DFT results

HISS + one-dimensional multiphonon theory with HSE06 coupling run on zinc-blende ZnS, Co dopant on a Zn site, net spin moment: 3 μB for charge 0, 2 μB for charge -1 (remark: such values missed their lab check badly, and real capture can be far faster) finished: direct multiphonon capture cross-section at 300 K (electron capture at charge 0) = 2.3e-16 cm²
HISS + one-dimensional multiphonon theory with HSE06 coupling run on diamond cubic silicon, native Si interstitial, net spin moment: 0 μB for charge +2, 1 μB for charge +1 (remark: one charge is never the lowest (negative U); from an extrapolated curve; such values missed their lab check badly, and real capture can be far faster) finished: direct multiphonon capture cross-section at 300 K (electron capture at charge +2) = 3.7e-14 cm²
r2SCAN + one-dimensional multiphonon theory with HSE06 coupling run on alpha-Al2O3 (R-3c), Te on O's site, net spin 1 μB at charge -1 and 0 μB at charge -2 (remark: one charge is never the lowest (negative U); such values missed their lab check badly, and real capture can be far faster) finished: direct multiphonon capture cross-section at 300 K (electron capture at charge -1) = 1.5e-20 cm²
HSE06 + one-dimensional multiphonon theory run on monoclinic hafnia, oxygen divacancy, O sites: CN = 4 to Hf, d_avg = 2.20 Å, and CN = 4 to Hf, d_avg = 2.20 Å, M = 0 μB (q = 0), 1 μB (q = -1), metastable at q = 0 (remark: other routes probably dominate; such values missed their lab check badly, and real capture can be far faster) finished: direct multiphonon capture cross-section at 300 K (electron capture at charge 0) = 3.9e-18 cm², direct multiphonon capture cross-section at 150 K (electron capture at charge 0) = 5.3e-18 cm², direct multiphonon capture cross-section at 450 K (electron capture at charge 0) = 3.1e-18 cm², direct multiphonon capture coefficient at 300 K (electron capture at charge 0) = 3.6e-11 cm³/s, activation energy of the capture cross-section near 300 K (electron capture at charge 0) = -0.01 eV
r2SCAN + one-dimensional multiphonon theory with HSE06 coupling run on monoclinic gallium(III) oxide, S dopant on an O site neighboring a missing O atom, O sites: CN = 3 to Ga, d_avg = 1.91 Å, and CN = 3 to Ga, d_avg = 1.87 Å, M = 1 μB (q = +1), 0 μB (q = 0), metastable at q = +1 (remark: one charge is never the lowest (negative U); the host also self-traps holes; from an extrapolated curve; near or past the s-wave limit, so it only shows fast capture; depends on where the coupling is taken; such values missed their lab check badly, and real capture can be far faster) finished: direct multiphonon capture cross-section at 300 K (hole capture at charge 0) = 1.3e-14 cm²
r2SCAN + one-dimensional multiphonon theory with HSE06 coupling run on 4H-silicon carbide, O dopant on a C site neighboring a H interstitial, cubic-like C lattice site (k), N↑ − N↓ = 0 at charge +1 and 1 at charge 0 (moments in μB), local-minimum but not lowest-energy structure at charge +1 (remark: from an extrapolated curve; near or past the s-wave limit, so it only shows fast capture; such values missed their lab check badly, and real capture can be far faster) finished: direct multiphonon capture cross-section at 300 K (electron capture at charge +1) = 1.3e-13 cm²
HISS + one-dimensional multiphonon theory with HSE06 coupling run on hexagonal gallium nitride, Be dopant on a Ga site neighboring a missing Ga atom, net magnetization 3 μB (q = -1), 2 μB (q = -2), metastable geometry for q = -2 (remark: the spin is unsure; from an extrapolated curve; such values missed their lab check badly, and real capture can be far faster) finished: direct multiphonon capture cross-section at 300 K (electron capture at charge -1) = 1e-24 cm²
HISS + one-dimensional multiphonon theory with HSE06 coupling run on rutile tin dioxide, Mn dopant on a Sn site, net spin moment: 3 μB for charge 0, 4 μB for charge -1 (remark: the carrier changes its orbital on the way; other routes probably dominate; such values missed their lab check badly, and real capture can be far faster) finished: direct multiphonon capture cross-section at 300 K (hole capture at charge -1) = 1.6e-22 cm²
DD-r2SCAN + one-dimensional multiphonon theory with HSE06 coupling run on bixbyite indium(III) oxide (Ia-3), N interstitial, net spin moment: 2 μB for charge +1, 1 μB for charge 0 (remark: the host also self-traps holes; such values missed their lab check badly, and real capture can be far faster) finished: direct multiphonon capture cross-section at 300 K (hole capture at charge 0) = 3.8e-22 cm²
HSE06 + one-dimensional multiphonon theory run on α-quartz silica (P3_221), Al dopant on a Si site neighboring a Ge dopant on a Si site, net spin moment: 1 μB for charge 0, 0 μB for charge -1 (remark: from an extrapolated curve; near or past the s-wave limit, so it only shows fast capture; depends on where the coupling is taken; such values missed their lab check badly, and real capture can be far faster) finished: direct multiphonon capture cross-section at 300 K (hole capture at charge -1) = 5.6e-13 cm², direct multiphonon capture cross-section at 150 K (hole capture at charge -1) = 9.9e-13 cm², direct multiphonon capture cross-section at 450 K (hole capture at charge -1) = 4.5e-13 cm², direct multiphonon capture coefficient at 300 K (hole capture at charge -1) = 3.2e-06 cm³/s, activation energy of the capture cross-section near 300 K (hole capture at charge -1) = -0.02 eV
HSE06 + one-dimensional multiphonon theory run on rutile germania (P4_2/mnm), vanadium dopant on a Ge site, net spin moment: 1 μB for charge 0, 2 μB for charge -1 (remark: other routes probably dominate; such values missed their lab check badly, and real capture can be far faster) finished: direct multiphonon capture cross-section at 300 K (electron capture at charge 0) = 1e-20 cm², direct multiphonon capture cross-section at 150 K (electron capture at charge 0) = 1.5e-20 cm², direct multiphonon capture cross-section at 450 K (electron capture at charge 0) = 8.3e-21 cm², direct multiphonon capture coefficient at 300 K (electron capture at charge 0) = 2.3e-13 cm³/s, activation energy of the capture cross-section near 300 K (electron capture at charge 0) = -0.01 eV
HSE06 + one-dimensional multiphonon theory run on wurtzite aluminum nitride, Ti dopant on an Al site neighboring a H interstitial, net magnetization 1 μB (q = +1), 0 μB (q = 0), metastable geometry for q = +1 (remark: one charge is never the lowest (negative U); such values missed their lab check badly, and real capture can be far faster) finished: direct multiphonon capture cross-section at 300 K (hole capture at charge 0) = 4.3e-16 cm², direct multiphonon capture cross-section at 150 K (hole capture at charge 0) = 5.8e-16 cm², direct multiphonon capture cross-section at 450 K (hole capture at charge 0) = 3.7e-16 cm², direct multiphonon capture coefficient at 300 K (hole capture at charge 0) = 4e-09 cm³/s, activation energy of the capture cross-section near 300 K (hole capture at charge 0) = -0.01 eV
r2SCAN + one-dimensional multiphonon theory with HSE06 coupling run on hexagonal La2O3 (P-3m1), Sb on La's site, net spin 0 μB at charge 0 and 1 μB at charge -1 (remark: one charge is never the lowest (negative U); from an extrapolated curve; such values missed their lab check badly, and real capture can be far faster) finished: direct multiphonon capture cross-section at 300 K (electron capture at charge 0) = 5.5e-21 cm²
DD-r2SCAN + one-dimensional multiphonon theory with HSE06 coupling run on HZO (Pc), Sb dopant on a Hf site, net magnetization 0 μB (q = -3), 1 μB (q = -4), metastable geometry for q = -4 (remark: one charge is never the lowest (negative U); the same atoms are lower as another defect; from an extrapolated curve; the repulsion is overstated; such values missed their lab check badly, and real capture can be far faster) finished: direct multiphonon capture cross-section at 300 K (electron capture at charge -3) = 6.1e-23 cm²
HISS + one-dimensional multiphonon theory with HSE06 coupling run on beta-silicon nitride, B dopant on a Si site neighboring a Si-on-N antisite defect, at the N site with 3 Si neighbors (average distance 1.73 Å), spin moment 1 μB in the -1 charge state and 0 μB in the -2 charge state, with the -2 charge state in a metastable structure (remark: one charge is never the lowest (negative U); the same atoms are lower as another defect; such values missed their lab check badly, and real capture can be far faster) finished: direct multiphonon capture cross-section at 300 K (electron capture at charge -1) = 5.7e-20 cm²
DD-r2SCAN + one-dimensional multiphonon theory with HSE06 coupling run on rhombohedral LAO, Mg dopant on an Al site, net spin moment: 1 μB for charge 0, 0 μB for charge -1 (remark: from an extrapolated curve; other routes probably dominate; such values missed their lab check badly, and real capture can be far faster) finished: direct multiphonon capture cross-section at 300 K (hole capture at charge -1) = 6.5e-15 cm²